Simulation summary

formula	case	functional	remark	reaction energy (each species adsorbed separately) [eV]
dissociation of adsorbed WCl into adsorbed W and Cl on the Si-terminated (112) surface of tetragonal WSi2 at an initial oxygen coverage of 14.5 atoms/nm²	A = 1.24 nm²	rev-vdW-DF2	this method puts whole depositions too far uphill; the surface itself rearranges; the layer rearranges into a higher form than its reference, and a lower one may exist; an adsorbed state may be short-lived; the layer has a lower arrangement that the search missed; may include a further rebuilding of the surface	-0.80